First-principles data

Ti2AlN (P63/mmc), Mg migration by the vacancy mechanism, on Al's site, paired with a vacancy of Al; optB86b-vdW on r²SCAN geometries (remark: the same calculation in r2SCAN missed its lab check); extrinsic diffusion activation energy (fixed vacancy concentration): 0.79 eV
CTa₂ (P3̄m1, no. 164), vacancy-mediated migration of Cr, Ta-site substitutional–vacancy pair, vacancy also on the Ta site; optB86b-vdW on r²SCAN geometries (remark: the same calculation in r2SCAN missed its lab check); extrinsic diffusion activation energy (fixed vacancy concentration): 2.80 eV